First-principles data

With DFT-HSE06, we obtain for K2NbO3F [I4mm] a calculated direct gap Eg^dir of 4.00 eV, a calculated Eg (with SOC) of 3.08 eV, a mass per unit volume of 3.67 g/cm³ and an energy relative to competing phases of 2 meV atom⁻¹.

Calculations on W3Te2Se4 [Cm] with DFT-HSE06 yield a calculated direct gap Eg^dir of 1.64 eV.